Relaxed structures from a DFT study of Zr substituting for Ni at the Σ5 (310)[001] symmetric tilt grain boundary in CsCl-type NiAl; one Zr atom per 0.52 nm² of boundary, pulled along its normal at 0 K with the lateral lattice held, 112-site bicrystal 5.7 Å across at its narrowest with boundaries 13 Å apart

They can include metastable forms, forms that only their symmetry keeps from distorting, and reference structures, such as a clean host or a free molecule. Many lattices were held, and may come from another functional. Learned potentials proposed many of the starting structures, and made any amorphous part.

A periodic cell (56 Al, 54 Ni and 2 Zr atoms), relaxed in PBEsol with the lattice held, which leaves a tensile stress of 18.3 GPa along z:
112
Lattice="5.7258 0 0 2.8629 9.0533 0 0 0 30.0565" pbc="T T T"
Al 1.46 2.405 1.494
Al 4.26 2.405 1.494
Ni 2.86 6.91 1.459
Ni 5.722 6.982 1.469
Ni 5.722 4.372 2.193
Ni 2.861 4.306 2.37
Al 4.316 8.787 2.585
Al 7.128 8.787 2.584
Ni 5.722 1.596 3.431
Al 4.302 6.136 3.436
Al 7.143 6.135 3.435
Ni 2.86 1.647 3.595
Al 1.411 3.499 4.394
Al 4.309 3.5 4.395
Ni 2.86 7.932 4.62
Ni 5.723 7.956 4.572
Ni 2.86 5.317 5.446
Al 1.415 0.8 5.5
Al 4.306 0.8 5.5
Ni 5.723 5.327 5.481
Ni 2.86 2.698 6.391
Ni 5.723 2.713 6.427
Al 4.292 7.162 6.568
Al 7.155 7.162 6.568
Al 1.436 4.517 7.505
Al 4.283 4.518 7.505
Ni 5.723 9.041 7.491
Ni 8.586 9.051 7.515
Al 1.429 1.873 8.441
Al 4.29 1.873 8.441
Ni 2.859 6.336 8.614
Ni 5.723 6.323 8.585
Ni 5.722 3.705 9.526
Al 4.304 8.236 9.504
Al 7.141 8.236 9.505
Ni 2.86 3.717 9.567
Ni 2.86 1.102 10.391
Ni 5.723 1.077 10.437
Al 4.309 5.536 10.613
Al 7.136 5.536 10.613
Ni 2.86 7.39 11.411
Al 1.416 2.899 11.574
Al 4.304 2.899 11.575
Ni 5.723 7.444 11.563
Al 1.402 0.248 12.428
Al 4.319 0.248 12.43
Ni 2.859 4.731 12.63
Ni 5.723 4.658 12.833
Ni 2.859 2.131 13.55
Ni 5.724 2.051 13.548
Al 4.263 6.63 13.507
Al 7.182 6.629 13.507
Al 1.419 3.701 15.016
Al 4.302 3.7 15.017
Ni 2.856 8.165 14.992
Zr 5.721 8.962 15.019
Ni 2.86 2.139 16.485
Ni 5.724 2.067 16.498
Al 4.259 6.643 16.521
Al 7.186 6.644 16.521
Ni 5.724 4.677 17.222
Ni 2.859 4.744 17.401
Al 1.404 0.262 17.615
Al 4.318 0.262 17.612
Al 1.418 2.913 18.465
Al 4.302 2.913 18.464
Ni 5.723 7.451 18.457
Ni 2.859 7.402 18.624
Al 4.309 5.549 19.423
Al 7.136 5.548 19.423
Ni 2.86 1.115 19.65
Ni 5.723 1.091 19.6
Ni 2.86 3.731 20.474
Ni 5.722 3.72 20.51
Al 4.304 8.247 20.529
Al 7.14 8.247 20.528
Ni 2.86 6.35 21.419
Ni 5.722 6.334 21.456
Al 1.428 1.885 21.597
Al 4.29 1.885 21.596
Ni 5.721 0.006 22.521
Al 1.436 4.53 22.533
Al 4.282 4.529 22.533
Ni 5.723 9.05 22.543
Al 4.29 7.173 23.469
Al 7.155 7.173 23.47
Ni 2.859 2.709 23.643
Ni 5.722 2.724 23.612
Al 1.415 0.811 24.534
Al 4.304 0.811 24.535
Ni 2.859 5.329 24.595
Ni 5.722 5.34 24.555
Ni 2.859 7.944 25.419
Ni 5.722 7.969 25.466
Al 1.41 3.51 25.642
Al 4.308 3.51 25.641
Ni 2.859 1.656 26.441
Ni 5.722 1.602 26.596
Al 4.303 6.146 26.603
Al 7.141 6.146 26.604
Al 4.317 8.797 27.456
Al 7.126 8.797 27.457
Ni 2.86 4.314 27.659
Ni 5.721 4.386 27.857
Al 1.457 2.415 28.537
Al 4.262 2.415 28.537
Ni 2.86 6.914 28.579
Ni 5.721 6.993 28.576
Zr 5.724 0.085 30.047
Ni 2.861 0.881 30.028
Al 4.3 5.345 30.048
Al 7.144 5.346 30.047

A periodic cell (56 Al, 54 Ni and 2 Zr atoms), relaxed in PBEsol with the lattice held, which leaves a tensile stress of 13.5 GPa along z:
112
Lattice="5.7258 0 0 2.8629 9.0533 0 0 0 31.6246" pbc="T T T"
Al 4.341 7.283 0.158
Al 7.097 7.277 0.157
Al 1.466 2.389 1.934
Al 4.242 2.388 1.935
Ni 5.718 6.838 2.194
Ni 2.855 6.928 2.153
Al 4.297 8.699 2.965
Al 7.138 8.698 2.967
Ni 5.718 4.026 3.245
Ni 2.855 4.023 3.268
Ni 5.717 1.442 3.93
Ni 2.854 1.442 3.981
Al 4.277 5.922 4.005
Al 7.158 5.922 4.005
Ni 2.856 7.829 4.905
Ni 5.717 7.819 4.909
Al 1.416 3.231 5.073
Al 4.294 3.231 5.073
Al 1.418 0.575 5.914
Al 4.292 0.575 5.915
Ni 2.856 5.069 6.004
Ni 5.719 5.076 6.019
Al 4.282 6.955 6.847
Al 7.155 6.955 6.847
Ni 2.855 2.353 6.984
Ni 5.718 2.366 7.017
Ni 2.855 8.79 7.84
Al 1.428 4.222 7.943
Al 4.283 4.222 7.943
Ni 5.719 8.781 7.851
Ni 5.719 6.133 8.743
Ni 2.856 6.142 8.783
Al 1.425 1.531 8.933
Al 4.287 1.531 8.933
Al 4.298 7.946 9.809
Al 7.14 7.946 9.809
Ni 2.855 3.336 9.924
Ni 5.718 3.334 9.91
Al 4.302 5.256 10.686
Al 7.136 5.255 10.687
Ni 2.856 0.699 10.884
Ni 5.719 0.701 10.925
Ni 2.857 7.064 11.651
Ni 5.72 7.085 11.786
Al 1.43 2.541 11.973
Al 4.283 2.54 11.973
Ni 2.858 4.501 12.493
Ni 5.718 4.497 12.529
Al 4.268 8.832 12.791
Al 7.173 8.832 12.791
Al 4.243 6.156 13.733
Al 7.196 6.155 13.731
Ni 5.72 1.529 13.824
Ni 2.858 1.424 13.95
Zr 5.723 8.15 15.448
Ni 2.85 7.311 15.586
Al 1.373 1.77 15.967
Al 4.343 1.771 15.967
Al 4.245 6.654 17.745
Al 7.195 6.653 17.747
Ni 2.858 2.116 17.963
Ni 5.721 2.207 18.005
Al 1.416 0.344 18.772
Al 4.301 0.344 18.773
Ni 2.858 5.019 19.079
Ni 5.721 5.017 19.055
Ni 5.721 7.601 19.738
Al 1.436 3.121 19.816
Al 4.28 3.121 19.816
Ni 2.858 7.601 19.791
Ni 2.857 1.213 20.713
Ni 5.721 1.224 20.717
Al 4.297 5.812 20.882
Al 7.144 5.812 20.882
Al 4.295 8.468 21.723
Al 7.146 8.468 21.723
Ni 2.857 3.975 21.816
Ni 5.719 3.968 21.83
Al 1.431 2.089 22.655
Al 4.283 2.089 22.655
Ni 2.858 6.691 22.794
Ni 5.72 6.678 22.827
Ni 2.858 0.254 23.649
Ni 5.72 0.263 23.659
Al 4.284 4.822 23.753
Al 7.156 4.822 23.753
Ni 2.856 2.903 24.59
Ni 5.719 2.911 24.552
Al 4.288 7.514 24.742
Al 7.151 7.514 24.742
Al 1.414 1.099 25.618
Al 4.299 1.099 25.618
Ni 2.857 5.71 25.734
Ni 5.72 5.712 25.72
Al 1.41 3.789 26.494
Al 4.303 3.79 26.494
Ni 2.857 8.345 26.693
Ni 5.719 8.344 26.734
Ni 2.856 1.981 27.459
Ni 5.719 1.96 27.594
Al 4.283 6.506 27.785
Al 7.155 6.506 27.785
Ni 2.856 4.544 28.3
Ni 5.719 4.548 28.336
Al 1.446 0.215 28.6
Al 4.266 0.214 28.599
Al 1.468 2.892 29.54
Al 4.241 2.89 29.54
Ni 5.719 7.52 29.637
Ni 2.856 7.625 29.764
Zr 5.718 0.899 31.254
Ni 2.849 1.735 31.395

A periodic cell (56 Al, 54 Ni and 2 Zr atoms), relaxed in PBEsol with the lattice held, which leaves a tensile stress of 14.2 GPa along z:
112
Lattice="5.7258 0 0 2.8629 9.0533 0 0 0 32.4087" pbc="T T T"
Al 4.343 7.498 0.279
Al 7.096 7.497 0.279
Al 1.462 2.267 2.025
Al 4.252 2.269 2.027
Ni 5.72 6.833 2.289
Ni 2.858 6.895 2.285
Al 4.3 8.608 3.2
Al 7.141 8.608 3.2
Ni 2.857 3.915 3.405
Ni 5.721 3.915 3.389
Ni 2.857 1.371 4.107
Ni 5.721 1.367 4.122
Al 4.286 5.835 4.124
Al 7.155 5.836 4.124
Ni 2.859 7.722 5.116
Ni 5.721 7.708 5.125
Al 1.423 3.162 5.237
Al 4.294 3.162 5.237
Al 1.429 0.5 6.089
Al 4.288 0.5 6.089
Ni 2.858 5.003 6.168
Ni 5.722 5.006 6.188
Al 4.286 6.876 7.051
Al 7.157 6.877 7.051
Ni 2.858 2.298 7.155
Ni 5.722 2.3 7.17
Ni 2.859 8.73 8.02
Ni 5.722 8.727 8.046
Al 1.431 4.153 8.14
Al 4.286 4.154 8.14
Ni 2.86 6.078 8.994
Ni 5.722 6.062 8.951
Al 1.424 1.479 9.113
Al 4.295 1.479 9.114
Al 4.3 7.895 10.004
Al 7.144 7.895 10.002
Ni 2.858 3.253 10.174
Ni 5.722 3.254 10.158
Al 4.305 5.198 10.885
Al 7.139 5.198 10.885
Ni 2.859 0.655 11.058
Ni 5.722 0.662 11.127
Ni 2.859 7.021 11.845
Ni 5.722 7.043 11.982
Al 1.425 2.467 12.283
Al 4.293 2.468 12.283
Ni 2.859 4.453 12.687
Ni 5.723 4.457 12.727
Al 4.277 8.785 13
Al 7.166 8.786 12.998
Al 4.235 6.103 13.938
Al 7.212 6.106 13.938
Ni 5.72 1.343 14.233
Ni 2.859 1.261 14.407
Zr 5.722 8.023 15.667
Ni 2.876 7.281 15.917
Al 1.37 1.545 16.481
Al 4.342 1.556 16.479
Al 4.255 6.771 18.227
Al 7.191 6.771 18.23
Ni 2.858 2.146 18.486
Ni 5.72 2.21 18.492
Al 1.415 0.432 19.399
Al 4.3 0.432 19.4
Ni 2.858 5.125 19.607
Ni 5.721 5.125 19.59
Al 1.429 3.205 20.326
Al 4.285 3.205 20.326
Ni 2.859 7.67 20.309
Ni 5.719 7.673 20.322
Ni 2.857 1.318 21.315
Ni 5.72 1.332 21.324
Al 4.293 5.879 21.439
Al 7.148 5.879 21.438
Al 4.286 8.54 22.289
Al 7.153 8.541 22.289
Ni 2.857 4.04 22.372
Ni 5.72 4.035 22.39
Al 1.429 2.164 23.25
Al 4.284 2.164 23.251
Ni 2.857 6.744 23.355
Ni 5.72 6.741 23.371
Ni 2.857 0.31 24.221
Ni 5.719 0.314 24.248
Al 4.284 4.888 24.342
Al 7.155 4.888 24.342
Ni 2.855 2.962 25.193
Ni 5.72 2.978 25.15
Al 4.292 7.562 25.315
Al 7.147 7.562 25.315
Al 1.415 1.146 26.204
Al 4.298 1.146 26.203
Ni 2.857 5.788 26.375
Ni 5.72 5.787 26.36
Al 1.41 3.843 27.086
Al 4.303 3.843 27.086
Ni 2.857 8.386 27.259
Ni 5.719 8.379 27.328
Ni 2.857 2.02 28.046
Ni 5.718 1.998 28.183
Al 4.29 6.574 28.486
Al 7.148 6.574 28.486
Ni 2.856 4.589 28.887
Ni 5.72 4.585 28.927
Al 1.437 0.256 29.2
Al 4.275 0.256 29.2
Al 1.482 2.937 30.138
Al 4.23 2.937 30.138
Ni 5.72 7.702 30.438
Ni 2.856 7.784 30.613
Zr 5.717 1.021 31.868
Ni 2.862 1.758 32.119

A periodic cell (56 Al, 54 Ni and 2 Zr atoms), relaxed in PBEsol with the lattice held, which leaves a tensile stress of 14.4 GPa along z:
112
Lattice="5.7258 0 0 2.8629 9.0533 0 0 0 30.4485" pbc="T T T"
Zr 2.866 9.01 0.073
Ni 2.86 6.658 1.56
Al 1.488 2.034 1.695
Al 4.233 2.033 1.693
Ni 5.721 6.52 1.696
Al 4.311 8.316 2.742
Al 7.134 8.315 2.74
Ni 2.861 3.651 3.006
Ni 5.722 3.66 2.953
Ni 5.721 1.064 3.626
Al 4.285 5.597 3.56
Al 7.159 5.596 3.559
Ni 2.86 1.078 3.817
Ni 5.722 7.43 4.635
Ni 2.86 7.433 4.672
Al 1.408 2.888 4.797
Al 4.311 2.888 4.798
Ni 2.86 4.805 5.605
Ni 5.724 4.816 5.613
Al 1.412 0.204 5.692
Al 4.307 0.204 5.692
Al 4.294 6.617 6.643
Al 7.153 6.617 6.643
Ni 2.86 2.018 6.687
Ni 5.723 2.048 6.743
Al 1.434 3.939 7.574
Al 4.286 3.939 7.574
Ni 2.86 8.43 7.712
Ni 5.723 8.425 7.703
Al 1.431 1.231 8.643
Al 4.29 1.231 8.643
Ni 2.861 5.76 8.601
Ni 5.724 5.768 8.61
Ni 2.86 3.125 9.513
Ni 5.722 3.133 9.488
Al 4.298 7.583 9.634
Al 7.148 7.583 9.634
Ni 2.86 0.415 10.58
Ni 5.723 0.366 10.571
Al 4.297 4.908 10.613
Al 7.15 4.908 10.613
Al 1.383 2.296 11.461
Al 4.339 2.296 11.461
Ni 2.861 6.712 11.558
Ni 5.724 6.719 11.586
Al 4.277 8.566 12.559
Al 7.171 8.566 12.562
Ni 2.862 4.058 12.68
Ni 5.725 4.063 12.86
Ni 2.86 1.428 13.163
Ni 5.725 1.364 13.309
Al 7.182 5.95 13.578
Al 4.269 5.95 13.578
Al 1.43 2.884 14.678
Al 4.292 2.882 14.677
Ni 2.865 7.715 14.699
Zr 2.854 0.034 15.297
Ni 2.861 2.383 16.782
Ni 5.725 2.521 16.919
Al 4.233 7.009 16.919
Al 7.213 7.01 16.916
Al 1.41 0.726 17.967
Al 4.313 0.726 17.965
Ni 2.86 5.391 18.23
Ni 5.725 5.383 18.179
Al 1.436 3.445 18.783
Al 4.287 3.446 18.782
Ni 5.725 7.979 18.853
Ni 2.861 7.964 19.042
Ni 2.861 1.609 19.897
Ni 5.724 1.613 19.859
Al 4.312 6.154 20.022
Al 7.136 6.154 20.023
Ni 2.861 4.236 20.83
Ni 5.723 4.226 20.837
Al 4.308 8.838 20.917
Al 7.139 8.839 20.916
Al 1.427 2.425 21.868
Al 4.294 2.425 21.867
Ni 2.861 7.025 21.912
Ni 5.723 6.995 21.968
Al 4.287 5.102 22.798
Al 7.16 5.102 22.798
Ni 2.861 0.612 22.936
Ni 5.724 0.617 22.927
Ni 2.86 3.282 23.826
Ni 5.723 3.274 23.834
Al 4.29 7.811 23.868
Al 7.157 7.811 23.868
Ni 2.86 5.917 24.736
Ni 5.724 5.909 24.713
Al 1.423 1.459 24.859
Al 4.299 1.458 24.859
Al 1.424 4.134 25.838
Al 4.297 4.134 25.838
Ni 2.861 8.627 25.804
Ni 5.724 8.676 25.797
Al 4.338 6.745 26.686
Al 7.108 6.745 26.686
Ni 2.859 2.33 26.782
Ni 5.723 2.323 26.811
Al 1.444 0.475 27.784
Al 4.276 0.475 27.787
Ni 2.859 4.984 27.906
Ni 5.722 4.977 28.084
Ni 2.86 7.613 28.389
Ni 5.722 7.677 28.534
Al 1.452 3.091 28.804
Al 4.265 3.092 28.803
Ni 2.857 1.327 29.925
Al 4.291 6.157 29.903
Al 7.154 6.159 29.903

A periodic cell (56 Al, 54 Ni and 2 Zr atoms), relaxed in PBEsol with the lattice held, which leaves a tensile stress of 18.7 GPa along z:
112
Lattice="5.7258 0 0 2.8629 9.0533 0 0 0 30.2525" pbc="T T T"
Al 1.456 2.398 1.512
Al 4.255 2.398 1.512
Ni 2.857 6.898 1.481
Ni 5.719 6.965 1.512
Ni 5.719 4.364 2.203
Ni 2.857 4.29 2.423
Al 4.31 8.778 2.611
Al 7.128 8.778 2.609
Ni 5.719 1.59 3.457
Al 4.299 6.128 3.473
Al 7.139 6.127 3.472
Ni 2.857 1.638 3.627
Al 1.405 3.492 4.432
Al 4.308 3.492 4.433
Ni 5.718 7.954 4.606
Ni 2.856 7.932 4.662
Al 1.411 0.799 5.54
Al 4.302 0.799 5.54
Ni 2.856 5.311 5.479
Ni 5.72 5.327 5.53
Ni 2.856 2.695 6.432
Ni 5.719 2.713 6.479
Al 4.288 7.162 6.611
Al 7.152 7.162 6.611
Ni 5.719 9.042 7.544
Al 1.436 4.519 7.552
Al 4.277 4.519 7.552
Ni 8.582 9.051 7.56
Al 1.426 1.876 8.493
Al 4.286 1.876 8.493
Ni 5.719 6.327 8.625
Ni 2.856 6.342 8.67
Ni 2.857 3.726 9.625
Ni 5.718 3.711 9.575
Al 4.301 8.24 9.562
Al 7.137 8.24 9.562
Ni 2.857 1.107 10.447
Ni 5.72 1.084 10.497
Al 4.308 5.547 10.67
Al 7.131 5.547 10.67
Ni 2.857 7.401 11.476
Al 1.413 2.911 11.631
Al 4.301 2.912 11.633
Ni 5.72 7.453 11.638
Al 1.402 0.26 12.496
Al 4.312 0.26 12.497
Ni 2.855 4.749 12.676
Ni 5.722 4.672 12.909
Ni 2.856 2.144 13.62
Ni 5.719 2.072 13.596
Al 4.259 6.641 13.587
Al 7.181 6.641 13.587
Al 1.409 3.677 15.117
Al 4.305 3.675 15.118
Ni 2.854 8.145 15.104
Zr 5.718 8.982 15.116
Ni 2.856 2.148 16.612
Ni 5.72 2.078 16.641
Al 4.257 6.648 16.64
Al 7.182 6.648 16.64
Ni 5.721 4.681 17.33
Ni 2.855 4.755 17.547
Al 1.403 0.268 17.738
Al 4.311 0.268 17.737
Al 1.414 2.919 18.602
Al 4.3 2.92 18.6
Ni 5.72 7.458 18.588
Ni 2.857 7.408 18.753
Al 4.307 5.555 19.559
Al 7.132 5.555 19.561
Ni 5.719 1.093 19.734
Ni 2.857 1.116 19.788
Ni 2.858 3.735 20.61
Ni 5.719 3.722 20.655
Al 4.301 8.249 20.668
Al 7.138 8.249 20.667
Ni 5.719 6.336 21.606
Ni 2.856 6.352 21.56
Al 1.425 1.886 21.739
Al 4.287 1.886 21.738
Ni 5.72 0.007 22.669
Al 1.435 4.53 22.68
Al 4.278 4.53 22.68
Ni 5.719 9.051 22.686
Al 4.288 7.173 23.62
Al 7.153 7.174 23.62
Ni 2.856 2.708 23.796
Ni 5.72 2.723 23.755
Al 1.412 0.81 24.688
Al 4.301 0.81 24.688
Ni 5.719 5.339 24.702
Ni 2.856 5.326 24.751
Ni 2.856 7.942 25.575
Ni 5.72 7.967 25.624
Al 1.406 3.505 25.797
Al 4.307 3.505 25.797
Ni 2.857 1.65 26.602
Ni 5.719 1.598 26.759
Al 4.301 6.14 26.758
Al 7.138 6.14 26.759
Al 4.311 8.792 27.623
Al 7.126 8.792 27.625
Ni 2.857 4.304 27.808
Ni 5.719 4.382 28.039
Al 1.454 2.411 28.711
Al 4.26 2.411 28.712
Ni 2.858 6.908 28.744
Ni 5.718 6.984 28.724
Zr 5.721 0.068 30.242
Ni 2.858 0.903 30.22
Al 4.304 5.371 30.236
Al 7.135 5.372 30.235

A periodic cell (56 Al, 54 Ni and 2 Zr atoms), relaxed in RPBE with the lattice held, which leaves a compressive stress of 3.9 GPa along z:
112
Lattice="5.8323 0 0 2.9162 9.2217 0 0 0 26.6223" pbc="T T T"
Zr 5.826 0.579 0.001
Ni 2.911 0.996 -0.002
Al 4.341 5.595 0.002
Al 7.313 5.593 0.002
Ni 5.828 7.423 1.214
Al 1.47 2.76 1.299
Al 4.35 2.761 1.299
Ni 2.91 7.389 1.266
Ni 2.91 4.67 2.028
Ni 5.827 4.704 1.974
Al 1.543 0.01 2.192
Al 4.277 0.011 2.192
Ni 5.827 1.82 3.024
Al 4.382 6.457 2.983
Al 7.271 6.457 2.984
Ni 2.911 1.928 3.131
Al 1.434 3.743 3.901
Al 4.388 3.743 3.901
Ni 2.91 8.268 3.936
Ni 5.827 8.259 3.967
Ni 2.912 5.549 4.826
Ni 5.828 5.546 4.834
Al 1.45 0.92 4.857
Al 4.373 0.92 4.857
Ni 5.828 2.782 5.7
Ni 2.913 2.794 5.754
Al 4.369 7.367 5.766
Al 7.287 7.367 5.766
Ni 5.829 0.003 6.66
Al 4.377 4.61 6.657
Al 7.28 4.609 6.657
Ni 5.828 9.216 6.655
Al 1.455 1.852 7.549
Al 4.37 1.852 7.548
Ni 2.912 6.424 7.561
Ni 5.829 6.437 7.615
Ni 2.913 3.67 8.489
Ni 5.83 3.674 8.48
Al 4.375 8.299 8.458
Al 7.284 8.299 8.458
Ni 5.83 0.96 9.347
Ni 2.914 0.951 9.378
Al 4.39 5.476 9.413
Al 7.269 5.476 9.414
Ni 2.914 7.292 10.185
Al 1.442 2.762 10.331
Al 4.386 2.762 10.33
Ni 5.831 7.399 10.29
Al 4.281 9.209 11.123
Al 7.38 9.208 11.122
Ni 2.915 4.549 11.287
Ni 5.83 4.515 11.341
Ni 2.915 1.83 12.049
Al 4.355 6.459 12.016
Al 7.306 6.458 12.016
Ni 5.829 1.797 12.1
Al 1.484 3.625 13.313
Al 4.344 3.626 13.313
Ni 2.914 8.222 13.313
Zr 5.832 8.64 13.313
Ni 5.829 1.797 14.526
Ni 2.915 1.829 14.577
Al 4.356 6.458 14.61
Al 7.307 6.458 14.61
Ni 2.915 4.549 15.339
Ni 5.83 4.515 15.285
Al 4.281 9.209 15.504
Al 7.38 9.208 15.504
Al 1.443 2.762 16.294
Al 4.386 2.762 16.295
Ni 5.831 7.399 16.336
Ni 2.915 7.292 16.441
Ni 2.914 0.951 17.247
Al 4.391 5.476 17.212
Al 7.27 5.476 17.212
Ni 5.83 0.96 17.279
Ni 2.914 3.67 18.137
Ni 5.83 3.673 18.146
Al 4.375 8.299 18.168
Al 7.285 8.299 18.168
Ni 5.83 6.437 19.011
Al 1.456 1.852 19.077
Al 4.37 1.852 19.078
Ni 2.912 6.424 19.065
Ni 5.83 0.003 19.966
Al 4.377 4.61 19.968
Al 7.28 4.609 19.968
Ni 5.828 9.216 19.972
Ni 2.913 2.795 20.873
Ni 5.828 2.782 20.926
Al 4.369 7.367 20.86
Al 7.287 7.367 20.86
Al 1.45 0.92 21.769
Al 4.373 0.92 21.769
Ni 2.912 5.549 21.8
Ni 5.828 5.546 21.792
Al 1.435 3.743 22.725
Al 4.388 3.743 22.725
Ni 2.911 8.268 22.689
Ni 5.827 8.259 22.658
Ni 2.911 1.928 23.497
Ni 5.827 1.82 23.601
Al 4.382 6.458 23.642
Al 7.271 6.457 23.642
Al 1.544 0.011 24.433
Al 4.277 0.011 24.433
Ni 2.91 4.671 24.598
Ni 5.827 4.705 24.652
Al 1.469 2.761 25.327
Al 4.351 2.762 25.327
Ni 2.91 7.389 25.36
Ni 5.828 7.423 25.411

A periodic cell (56 Al, 54 Ni and 2 Zr atoms), relaxed in RPBE with the lattice held, which leaves a tensile stress of 2.1 GPa along z:
112
Lattice="5.8323 0 0 2.9162 9.2217 0 0 0 27.421" pbc="T T T"
Zr 5.825 0.484 0.002
Ni 2.911 0.947 0.001
Al 4.343 5.54 0.002
Al 7.308 5.54 0.002
Al 1.472 2.692 1.336
Al 4.344 2.693 1.336
Ni 2.909 7.32 1.306
Ni 5.826 7.366 1.25
Ni 5.825 4.651 2.028
Ni 2.909 4.614 2.084
Al 4.446 9.179 2.276
Al 7.204 9.18 2.276
Ni 5.825 1.787 3.116
Al 4.382 6.415 3.08
Al 7.269 6.415 3.08
Ni 2.909 1.881 3.235
Al 1.435 3.709 4.011
Al 4.384 3.709 4.011
Ni 2.909 8.222 4.074
Ni 5.825 8.226 4.097
Al 1.445 0.896 5.004
Al 4.375 0.895 5.004
Ni 2.91 5.523 4.972
Ni 5.826 5.515 4.97
Ni 2.911 2.785 5.908
Ni 5.826 2.776 5.856
Al 4.37 7.351 5.951
Al 7.283 7.351 5.951
Ni 5.827 9.214 6.847
Ni 5.827 0.006 6.868
Al 4.377 4.611 6.857
Al 7.277 4.61 6.856
Al 1.451 1.869 7.763
Al 4.371 1.869 7.763
Ni 2.911 6.435 7.807
Ni 5.828 6.444 7.858
Ni 2.911 3.697 8.741
Ni 5.828 3.706 8.742
Al 4.377 8.324 8.711
Al 7.279 8.324 8.711
Ni 2.912 0.998 9.64
Ni 5.829 0.994 9.618
Al 4.386 5.511 9.703
Al 7.27 5.511 9.704
Ni 2.912 7.339 10.481
Al 1.44 2.805 10.634
Al 4.385 2.805 10.632
Ni 5.829 7.433 10.599
Al 1.376 0.041 11.438
Al 4.45 0.04 11.438
Ni 2.913 4.605 11.631
Ni 5.829 4.569 11.685
Ni 2.914 1.899 12.408
Al 4.349 6.527 12.379
Al 7.309 6.526 12.379
Ni 5.827 1.855 12.461
Al 1.479 3.678 13.712
Al 4.346 3.68 13.712
Ni 2.912 8.271 13.716
Zr 5.829 8.734 13.713
Ni 2.914 1.898 15.017
Ni 5.828 1.852 14.96
Al 4.35 6.525 15.046
Al 7.309 6.524 15.046
Ni 5.829 4.566 15.737
Ni 2.914 4.604 15.796
Al 1.376 0.039 15.987
Al 4.45 0.038 15.987
Al 1.44 2.803 16.79
Al 4.386 2.803 16.791
Ni 5.829 7.432 16.827
Ni 2.913 7.337 16.944
Al 4.387 5.509 17.721
Al 7.27 5.509 17.721
Ni 2.912 0.996 17.784
Ni 5.829 0.992 17.808
Ni 2.912 3.695 18.682
Ni 5.828 3.704 18.683
Al 4.377 8.322 18.715
Al 7.279 8.322 18.714
Ni 2.911 6.433 19.618
Ni 5.828 6.441 19.566
Al 1.452 1.867 19.662
Al 4.371 1.867 19.661
Ni 5.828 0.004 20.558
Al 4.377 4.608 20.567
Al 7.278 4.607 20.567
Ni 5.827 9.213 20.578
Ni 2.912 2.783 21.517
Al 4.37 7.349 21.473
Al 7.283 7.349 21.473
Ni 5.826 2.775 21.569
Al 1.445 0.894 22.421
Al 4.375 0.894 22.421
Ni 2.91 5.521 22.452
Ni 5.826 5.512 22.451
Ni 2.909 8.221 23.35
Ni 5.826 8.224 23.328
Al 1.435 3.707 23.414
Al 4.384 3.707 23.414
Ni 2.91 1.879 24.191
Ni 5.825 1.785 24.309
Al 4.382 6.413 24.344
Al 7.269 6.413 24.343
Al 4.446 9.178 25.148
Al 7.205 9.178 25.148
Ni 2.908 4.613 25.34
Ni 5.826 4.65 25.398
Al 1.472 2.692 26.089
Al 4.345 2.692 26.089
Ni 2.909 7.319 26.118
Ni 5.827 7.363 26.172
